Computed values

Calculations on double perovskite La2ZnIrO6 with PBEsol+U yield an electronic part of the relative permittivity (εel) of 7.65, an ε0 − ε∞ of 16.5, an index of refraction (n) of 2.77, a birefringence magnitude of 0.248, a normal-incidence reflectance below the band gap of 0.220 and an electronic polarisability of 20.4 Å³ per formula unit.
With r2SCAN meta-GGA, we obtain for Cu3GeO2(PO4)2 [P2_1/m, no. 11] a magnetic moment per atom of 0.0 μB per atom.